Calculated properties

Ta4N5 (I4/m), F hopping between interstitial positions, kick-out path with F replacing lattice N, fastest axis [001], F2 pressure of 1 bar, dilute limit, compound formation neglected | r²SCAN+rVV10 + harmonic transition-state theory on rescaled r²SCAN geometries and vibrations (remark: not checked against measurements; one hop wasn't confirmed by a DFT saddle, so a barrier may be higher) | log₁₀ of the permeability Φ (atoms m⁻¹ s⁻¹) at 100 °C: -22.3 | log₁₀ of the permeability Φ (atoms m⁻¹ s⁻¹) at 400 °C: -4.2 | log₁₀ of the permeability Φ (atoms m⁻¹ s⁻¹) at 800 °C: 4.3
Mo3Al (Pm-3n), C migration by the interstitial mechanism, under 1 bar each of CH4 and H2, as if the solution stayed dilute and no compound formed | RPBE + harmonic transition-state theory on rescaled r²SCAN geometries and vibrations (remark: not checked against measurements) | log₁₀ of the permeability Φ (atoms m⁻¹ s⁻¹) at 100 °C: -26.7 | log₁₀ of the permeability Φ (atoms m⁻¹ s⁻¹) at 400 °C: -2.4 | log₁₀ of the permeability Φ (atoms m⁻¹ s⁻¹) at 800 °C: 9.2
Ti2AlC (P63/mmc), F hopping between interstitial positions, fast-diffusion direction, which lies in the (001) plane, HF/H2 atmosphere at 1 bar per gas, dilute-limit model excluding compound formation | PBEsol + harmonic transition-state theory on rescaled r²SCAN geometries and vibrations (remark: not checked against measurements; one saddle of the network is mostly a move of host atoms, with an assumed prefactor; beyond the dilute limit, so only a formal value) | log₁₀ of the permeability Φ (atoms m⁻¹ s⁻¹) at 100 °C: 7.5
platinum dialuminide (Fm-3m), Br hopping between interstitial positions, Br on the Pt sublattice in equilibrium, displaced Pt ejected, ambient 1 bar of Br2, dilute-limit, compound formation neglected | r²SCAN+rVV10 + harmonic transition-state theory on rescaled r²SCAN geometries and vibrations (remark: not checked against measurements; the lowest interstitial has a host atom off its site, which may take a high barrier to reach; in the undisturbed crystal it would dissolve less, bind to vacancies much more strongly and perhaps move faster; one saddle of the network is mostly a move of host atoms, with an assumed prefactor; reaching this path from the most stable site may cost more) | log₁₀ of the permeability Φ (atoms m⁻¹ s⁻¹) at 100 °C: -31.3 | log₁₀ of the permeability Φ (atoms m⁻¹ s⁻¹) at 400 °C: -9.1 | log₁₀ of the permeability Φ (atoms m⁻¹ s⁻¹) at 800 °C: 1.2